Q: What does r2SCAN+rVV10 give for Ru3GaAs2 (space group Pnma)?
A: The heat of formation is -0.28 eV atom⁻¹.

Task: estimate the DFT (r2SCAN) result for LuNi3Cu2 (space group R3m).
Answer: heat of formation -0.25 eV atom⁻¹

Q: What does DFT (r2SCAN) give for Au6 Ba5 (space group Cmmm, no. 65)?
A: The heat of formation is -0.79 eV atom⁻¹.

Q: What does DFT (r2SCAN) give for C41 Si39 (space group P-4, no. 81)?
A: The heat of formation is -0.25 eV atom⁻¹.

Task: estimate the DFT (r2SCAN) result for Fe5 Ge1 Y1 (space group P4/nmm, no. 129).
Answer: heat of formation -0.20 eV atom⁻¹

Q: What does r2SCAN+U give for Ca10 Cr9 Ni1 O40 (space group F222, no. 22)?
A: The heat of formation is -2.28 eV atom⁻¹.

Task: estimate the r2SCAN+U result for As4 Ba2 Fe2 O11 (space group I4/mcm, no. 140).
Answer: heat of formation -1.99 eV atom⁻¹

Q: What does DFT (r2SCAN) give for Co3Ge (space group Fm-3m)?
A: The heat of formation is -0.02 eV atom⁻¹.

Task: estimate the DFT (r2SCAN) result for Lu1 Ru4 Sc2 W1 (space group R-3m, no. 166).
Answer: heat of formation -0.50 eV atom⁻¹

Q: What does DFT (r2SCAN) give for Hf2Zr2Si7P (space group P-1)?
A: The heat of formation is -0.64 eV atom⁻¹.

Q: What does DFT (r2SCAN) give for Mn6Co5Ga (space group Cmmm)?
A: The heat of formation is -0.19 eV atom⁻¹.

Q: What does r2SCAN+rVV10 give for Bi1 Na1 Rb2 (space group P6_3/mmc, no. 194)?
A: The heat of formation is -0.51 eV atom⁻¹.

Task: estimate the DFT (PBEsol) result for Cd3 Zr2 (space group I4/mmm, no. 139).
Answer: heat of formation -0.12 eV atom⁻¹

Q: What does r2SCAN+rVV10 give for S3 Ti2 (space group P6_3/mmc, no. 194)?
A: The heat of formation is -1.57 eV atom⁻¹.

Task: estimate the DFT (r2SCAN) result for ordered In0.2Al0.8N (space group P2_1, no. 4).
Answer: heat of formation -1.31 eV atom⁻¹

Q: What does r2SCAN+rVV10 give for Mg2 P6 Se9 Zn16 (space group F222, no. 22)?
A: The heat of formation is -0.61 eV atom⁻¹.